Calculated properties

| Crystal | Symmetry | Method | Result |
|---|---|---|---|
| Y4As3Te | Pmmm | r2SCAN+rVV10 | bare Drude plasma energy 3.65 eV; unscreened plasma energy (minimum over polarisation directions) 3.37 eV; lowest plasmon energy 1.13 eV; transparency bandwidth above the plasmon resonance 0.23 eV; solar energy absorption of an opaque layer 64 %; T_vis of a 10 nm film 47 % |
| Ir3PdSi4 | Pm | r2SCAN | bare Drude plasma energy 3.61 eV; unscreened plasma energy (minimum over polarisation directions) 1.80 eV; lowest plasmon energy 21.36 eV; solar energy absorption of an opaque layer 56 %; T_vis of a 10 nm film 31 %; spectral extent of optical hyperbolicity 0.37 eV |
| Ti3VIn2 | P-3m1 | r2SCAN | bare Drude plasma energy 2.13 eV; unscreened plasma energy (minimum over polarisation directions) 1.89 eV; lowest plasmon energy 14.56 eV; solar energy absorption of an opaque layer 47 %; T_vis of a 10 nm film 21 %; spectral extent of optical hyperbolicity 0.00 eV |
| Sc3Zr5N8 | R-3m | r2SCAN | bare Drude plasma energy 6.58 eV; unscreened plasma energy (minimum over polarisation directions) 6.31 eV; lowest plasmon energy 2.60 eV; transparency bandwidth above the plasmon resonance 0.17 eV; Q_LSP (−ε′/ε″) at 633 nm 6.1; solar energy absorption of an opaque layer 23 % |
| BiAlSe2 | R-3m | r2SCAN+rVV10 | bare Drude plasma energy 4.60 eV; unscreened plasma energy (minimum over polarisation directions) 0.72 eV; lowest plasmon energy 1.73 eV; onset of interband transitions 1.21 eV; transparency bandwidth above the plasmon resonance 0.00 eV; solar energy absorption of an opaque layer 50 % |
| Ba2CuGa3Sn4 | P-4m2 | r2SCAN | bare Drude plasma energy 4.65 eV; unscreened plasma energy (minimum over polarisation directions) 1.51 eV; lowest plasmon energy 11.63 eV; Q_LSP (−ε′/ε″) at 633 nm 0.03; solar energy absorption of an opaque layer 39 %; T_vis of a 10 nm film 19 % |
| Zr4C3P | P63/mmc | r2SCAN | bare Drude plasma energy 3.71 eV; unscreened plasma energy (minimum over polarisation directions) 1.52 eV; lowest plasmon energy 19.77 eV; solar energy absorption of an opaque layer 51 %; T_vis of a 10 nm film 32 %; spectral extent of optical hyperbolicity 0.51 eV |
| LaRh2GeSi | I4mm | r2SCAN | bare Drude plasma energy 4.03 eV; unscreened plasma energy (minimum over polarisation directions) 3.31 eV; lowest plasmon energy 14.36 eV; solar energy absorption of an opaque layer 47 %; T_vis of a 10 nm film 33 %; spectral extent of optical hyperbolicity 0.00 eV |
| MgRh4Zn2Al | P4/mmm | r2SCAN | bare Drude plasma energy 6.48 eV; unscreened plasma energy (minimum over polarisation directions) 6.43 eV; Q_LSP (−ε′/ε″) at 633 nm 0.12; solar energy absorption of an opaque layer 37 %; T_vis of a 10 nm film 31 %; average interband ε₂ between 800 and 2500 nm 17 |
| Sr2Pt4Zn3Sb | P-4m2 | r2SCAN | bare Drude plasma energy 4.15 eV; unscreened plasma energy (minimum over polarisation directions) 2.80 eV; lowest plasmon energy 11.89 eV; Q_LSP (−ε′/ε″) at 633 nm 0.46; solar energy absorption of an opaque layer 37 %; T_vis of a 10 nm film 30 % |
| PuPt5 | F-43m | r2SCAN | bare Drude plasma energy 3.13 eV; unscreened plasma energy (minimum over polarisation directions) 2.79 eV; Q_LSP (−ε′/ε″) at 633 nm 0.25; solar energy absorption of an opaque layer 34 %; T_vis of a 10 nm film 17 %; average interband ε₂ between 800 and 2500 nm 59 |
| ordered Mg0.2Zn0.8Au | P4/mmm | r2SCAN | bare Drude plasma energy 8.61 eV; unscreened plasma energy (minimum over polarisation directions) 7.66 eV; Q_LSP (−ε′/ε″) at 633 nm 1.1; solar energy absorption of an opaque layer 18 %; T_vis of a 10 nm film 23 %; spectral extent of optical hyperbolicity 0.00 eV |
| LaPtAuSn2 | P4/nmm | r2SCAN | bare Drude plasma energy 5.00 eV; unscreened plasma energy (minimum over polarisation directions) 4.17 eV; lowest plasmon energy 11.99 eV; solar energy absorption of an opaque layer 44 %; T_vis of a 10 nm film 27 %; spectral extent of optical hyperbolicity 0.00 eV |
| CaScPt | Pnma | r2SCAN | bare Drude plasma energy 2.33 eV; unscreened plasma energy (minimum over polarisation directions) 1.96 eV; lowest plasmon energy 11.32 eV; Q_LSP (−ε′/ε″) at 633 nm 0.32; solar energy absorption of an opaque layer 48 %; T_vis of a 10 nm film 41 % |
| ScPdAuGa | F-43m | r2SCAN | bare Drude plasma energy 5.70 eV; lowest plasmon energy 12.90 eV; Q_LSP (−ε′/ε″) at 633 nm 1.0; solar energy absorption of an opaque layer 36 %; T_vis of a 10 nm film 48 %; average interband ε₂ between 800 and 2500 nm 37 |
| ordered Hf0.5Zr0.5PdCuIn | P-4m2 | r2SCAN | bare Drude plasma energy 4.02 eV; lowest plasmon energy 13.31 eV; Q_LSP (−ε′/ε″) at 633 nm 0.07; solar energy absorption of an opaque layer 49 %; T_vis of a 10 nm film 37 %; spectral extent of optical hyperbolicity 0.00 eV |